At the HSE06 hybrid DFT level, the (001) surface of Ba2ScO4 (I4/mmm) (19.8 Å film) (remark: doubtful: it includes the strain energy of another functional's geometry) shows an E_surf of 0.47 J m-2.

According to r2SCAN meta-GGA, a Mg atom occupying an In lattice site (next to 4 P) in ordered In0.625Ga0.375P0.75Sb0.25 (Fmm2) (1 in 10) has a calculated widest DOS gap near the Fermi level EF of 0.834 eV and a calculated E_LUMO − E_HOMO of 0.000 eV.

According to r2SCAN meta-GGA, a (001)-oriented Pt5P2 surface (C2/c) (11.0 Å film) has a WF of 4.83 eV.

According to vdW-DF2, ordered In0.125Ga0.5Al0.375N (Pm) has a calculated widest DOS gap near the Fermi level EF of 2.214 eV and a calculated E_LUMO − E_HOMO of 2.214 eV.

According to r2SCAN+SOC, a (110)-oriented YPdAuIn surface (F-43m) (4.8 Å film) has a WF of 3.62 eV.

According to r2SCAN meta-GGA, Sc3GeS2 (P-3m1) has a volume per atom of 18.9 Å³ per atom.

According to DFT (PBEsol), a neutral Sc interstitial in Sc2Pt4AlSi3 (P-4m2) (40-atom cell, from the pure elements) has a formation energy E_f of 1.99 eV.

According to HSE06 hybrid DFT, Ti6AlSnC2 (Fm-3m) has a calculated bandgap of 0.00 eV.

According to PET-MAD-S 1.6 (machine-learned potential), Ra2TeH2 (I4/mmm) has a compression modulus of 29 GPa.

At the DFT (PBEsol) level, SnPb7S2Se2Te4 (I4mm) (remark: doubtful: the cell and its end members may not have kept one structure) shows an energy relative to the composition-weighted average of Pb4SSeTe2 and Sn4SSeTe2 in their P4mm forms of -2.929 meV/atom.

At the rVV10 level, a Mo atom occupying an In lattice site (6-fold site) in In3Se4 (R-3m) (1 in 12) (remark: doubtful) shows an energy of substitution of 1.31 eV.

According to HSE06 hybrid DFT, the (10-10) surface of CaPt2 (P63/mmc) (4.6 Å film) has a density of electronic states g(E) within roughly 0.2 eV on either side of the Fermi level of 0.403 states/eV per atom.

According to vdW-DF-cx, Ta2Re4W (C2/m) (remark: doubtful: it includes the strain energy of another functional's geometry) has a formation enthalpy of -0.09 eV/atom.

At the HSE06 hybrid DFT level, a neutral Al-on-Ru antisite defect in Hf2RuAl3 (R-3m) (24-atom cell) shows a density of electronic states g(E) within roughly 0.4 eV on either side of the Fermi level of 0.480 states/eV per atom.

According to r2SCAN meta-GGA, Ga substituting for Co in hcp Co (P63/mmc) (1 in 36) has a lattice parameter along the a axis of 2.477 angstrom, a cell length c of 4.029 angstrom, a doped-site bond distance d_avg, averaged over the 12 nearest neighbours of 2.511 angstrom and a relative variation of the volume per atom of 1.167 %.

According to r2SCAN meta-GGA, HfIrCoAl (I-4m2) has a compression modulus of 198 GPa.

At the DFT (PBEsol) level, a (100)-oriented CsPb2Cl5 surface (Immm) (8.7 Å film) shows an E_vac − E_CBM of 2.99 eV.

According to SevenNet-l3i5 (machine-learned potential), CoSn4 (I4_1/acd) has a formation enthalpy of -0.08 eV/atom.

According to r2SCAN meta-GGA, a neutral Ti-on-Zr antisite defect (next to 1 Ge and 4 Si) in ordered ZrTiGe0.5Si0.5 (P4mm) (24-atom cell, from the pure elements) has a formation energy E_f of 0.71 eV.

According to DFT (PBEsol), Sc2Ta5VRu8 (I4/mmm) has an energy relative to the composition-weighted average of ScV3Ru4 and ScTa3Ru4 in their P4/mmm forms of -4.077 meV/atom, a Voigt-Reuss-Hill Poisson ratio ν_VRH of 0.334, a longitudinal wave speed cL in a polycrystal of 5.347 km/s, a polycrystalline transverse sound velocity of 2.672 km/s and a Debye temperature from elastic wave velocities of 359.9 K.

According to DFT (PBEsol), V5Se2S2 (C2/m) has a volume per atom of 14.4 Å³ per atom.

At the HSE06 hybrid DFT level, the (110) surface of RuPdP (F-43m) (9.8 Å film) (remark: doubtful: it includes the strain energy of another functional's geometry) shows an E_surf of 1.63 J m-2.

According to MACE-MPA-0 (machine-learned potential), a (100)-oriented CaAg2GaS4 surface (I-42m) (6.8 Å film) has an E_surf of 0.17 J m-2.

According to BLYP, Ag substituting for Ni in AuNiBi (F-43m) (1 in 8) has a density of electronic states g(E) within roughly 0.4 eV on either side of the Fermi level of 0.491 states/eV per atom.